Calculated properties

According to GFN1-xTB (tight binding), a sheet of niobium disulphide (+1% in-plane biaxial strain) has a density of states at the Fermi level of 1.931 states/eV per atom, an energy relative to the unstrained cell of 1.911 meV/atom and a mean in-plane stress, positive in tension of 0.820 N/m.